Computed values

At the r²SCAN molecular dynamics level, the recoil ejection of HfF3 from the surface of initially clean a-HfO2 carrying 15.1 HF per square nanometre (HfF3 launched as a whole along the outward normal, its Hf having 3 bonds to surface F and lying 1.54 Å below the outermost atom, 1.19 nm² surface cell, T = 0 K) (remark: not checked against measurements; it probably comes clear as an ion, and the cost of making it neutral is counted; may be off, as the trajectory didn't conserve energy well; a learned potential made the glass; the threshold for a recoil of one of its atoms alone could be quite different) shows a minimum recoil energy for the Hf to leave as HfF5 of 14.3 eV.
At the r²SCAN molecular dynamics level, the recoil ejection of SiBr from the surface of Br-modified (100) Si (2×1 reconstruction, starting termination of one H per dimer atom, 3.4 Br-for-H substitutions per nm²) (whole SiBr group kicked along the outward surface normal, 3 Si–Si bonds to the surface, group's Si atom 2.07 Å below the topmost atom, 1.18 nm² cell, 0 K) (remark: this method missed its lab check on differences between elements' cohesive energies; a weaker kick already tears the group apart; the threshold for a recoil of one of its atoms alone could be quite different) shows an energy threshold for recoil-induced ejection (E_thr) of 18.5 eV and a recoil threshold in units of the frozen-atom removal energy of 2.89.
At the r²SCAN molecular dynamics level, the recoil ejection of Ge from the surface of O-modified Ge(100) (0.8 O atoms/nm² added to the clean p(2×2) buckled-dimer surface) (kick along the outward normal to Ge, 2 Ge-Ge and 1 Ge-O bonds to the surface, 0.07 Å below the highest atom, 1.28 nm² cell at 0 K) (remark: this method missed its lab check on differences between elements' cohesive energies; a weaker kick sends it skimming sideways, and might free it in the end) shows a minimum recoil energy for the Ge to leave as GeO of 6.00 eV.